First-principles data

When the reaction iPr-dad* → 2 CH3CH(CH3)NCH* on Ni/Si-terminated NiSi(111) (iPr-dad: 1,4-diisopropyl-1,4-diazabutadiene) is calculated with harmonic transition-state theory on optB88-vdW//rev-vdW-DF2 (remark: the same calculation in rev-vdW-DF2 missed its lab check on barriers; the surface itself rearranges; the barrier may be too low, as DFT didn't follow the whole path), the log10 of the forward rate coefficient in s⁻¹ at 200 °C is 7.8, the log10 of the forward rate coefficient in s⁻¹ at 300 °C is 8.9 and the log10 of the forward rate coefficient in s⁻¹ at 400 °C is 9.6.

When the reaction Al(C2H5)(Cp)* → Al(Cp)* + C2H5* on Al/Rh-terminated RhAl(110) is calculated with harmonic transition-state theory on r2SCAN+rVV10//rev-vdW-DF2 (remark: the same calculation in rev-vdW-DF2 missed its lab check on barriers), the log10 of the forward rate coefficient in s⁻¹ at 200 °C is 0.6, the log10 of the forward rate coefficient in s⁻¹ at 300 °C is 2.9, the log10 of the forward rate coefficient in s⁻¹ at 400 °C is 4.6 and the log10 kb (s⁻¹ per site, unit coverages) at 300 °C is 4.5.

We ran harmonic transition-state theory on r2SCAN+rVV10//rev-vdW-DF2 on the reaction Rh(cyclo[C(CHCH3)CHCHCHCH])* → Rh* + cyclo[C(CHCH3)CHCHCHCH]* on Rh(111) (remark: the same calculation in rev-vdW-DF2 missed its lab check on barriers; the slab's lower magnetic state isn't used) and found that its log10 of the forward rate coefficient in s⁻¹ at 200 °C is 9.1, its log10 of the forward rate coefficient in s⁻¹ at 300 °C is 9.8, its log10 of the forward rate coefficient in s⁻¹ at 400 °C is 10.2 and its log10 kb (s⁻¹ per site, unit coverages) at 300 °C is 9.8.

When the reaction Sc(acac)2* → Sc(acac)* + acac* on Sc/Si-terminated ScSi(010) (axes c < a < b) (acac: acetylacetonate) is calculated with harmonic transition-state theory on r2SCAN+rVV10//rev-vdW-DF2 (remark: the same calculation in rev-vdW-DF2 missed its lab check on barriers; the program warned about an electronic state; only an estimate, as no saddle converged), the log10 of the forward rate coefficient in s⁻¹ at 200 °C is -10.3, the log10 of the forward rate coefficient in s⁻¹ at 300 °C is -6.3, the log10 of the forward rate coefficient in s⁻¹ at 400 °C is -3.4 and the log10 kb (s⁻¹ per site, unit coverages) at 300 °C is 9.4.

We ran harmonic transition-state theory on rev-vdW-DF2 on the reaction Al(CH3CH(CH2)CH3)(CH3CH(CH3)O)* → Al(CH3CH(CH3)O)* + CH3CH(CH2)CH3* on Al-terminated γ-TiAl(110) (remark: this method missed its lab check on barriers) and found that its log10 of the forward rate coefficient in s⁻¹ at 200 °C is 2.5, its log10 of the forward rate coefficient in s⁻¹ at 300 °C is 4.3, its log10 of the forward rate coefficient in s⁻¹ at 400 °C is 5.6 and its log10 kb (s⁻¹ per site, unit coverages) at 300 °C is 11.0.

We ran harmonic transition-state theory on optB88-vdW//rev-vdW-DF2 on the reaction cyclo[CH(SiI)CHCHCHCH]* → (Cp)* + SiI* on Si-terminated PtSi(011) (axes b < a < c) (remark: the same calculation in rev-vdW-DF2 missed its lab check on barriers) and found that its log10 of the forward rate coefficient in s⁻¹ at 200 °C is 6.8, its log10 of the forward rate coefficient in s⁻¹ at 300 °C is 8.0, its log10 of the forward rate coefficient in s⁻¹ at 400 °C is 8.9 and its log10 kb (s⁻¹ per site, unit coverages) at 300 °C is 11.1.

We ran harmonic transition-state theory on RPBE//rev-vdW-DF2 on the dissociation of SiI₂CH₃* into SiICH₃* and I* on Si-terminated hexagonal MoSi₂(101̄1) (remark: the surface itself rearranges) and found that its log10 of the forward rate coefficient in s⁻¹ at 200 °C is 11.5, its log10 of the forward rate coefficient in s⁻¹ at 300 °C is 11.7, its log10 of the forward rate coefficient in s⁻¹ at 400 °C is 11.9 and its log10 kb (s⁻¹ per site, unit coverages) at 300 °C is 5.2.

We ran harmonic transition-state theory on rev-vdW-DF2 on the reaction Ni(dmap)2* → Ni(dmap)* + dmap* on Si-terminated NiSi2(111) (dmap: 1-dimethylamino-2-propoxide) (remark: this method missed its lab check on barriers) and found that its log10 of the forward rate coefficient in s⁻¹ at 200 °C is 6.1, its log10 of the forward rate coefficient in s⁻¹ at 300 °C is 7.3, its log10 of the forward rate coefficient in s⁻¹ at 400 °C is 8.2, its log10 kb (s⁻¹ per site, unit coverages) at 300 °C is -23.0 and its base-10 logarithm of the reactive sticking coefficient at 300 °C is 0.0.